First-principles data

We ran WC on a neutral tellurium-site vacancy (site 3 of 5) in Sn2Ge4SeTe5 (P1, #1) (24 atoms per supercell) and found that its calculated energy separation between the highest filled and lowest empty states is 0.000 eV.
We ran HSE on the (010) surface plane of Fr2Na3Br5 (C2/m, #12) (thickness t = 7.0 Å) and found that its calculated VBM–CBM gap is 4.52 eV.